Computed values

[r2SCAN] BiTa3O9 (Pnma): density = 9.42 g/cm³, energy above competing phases = 17 meV/atom, cohesive energy = 6.75 eV/atom